Computed values

formula; symmetry; functional; electron Fröhlich coupling constant α; large electron polaron binding energy [meV]; Fröhlich αh; large hole polaron binding energy [meV]; optical dielectric constant entering the Fröhlich polaron model; static dielectric constant used in the polaron calculation
Ra₂LuSbO₆; Fm-3m; r²SCAN; 1.69; 101.3; 5.50; 351.0; 4.11; 17.9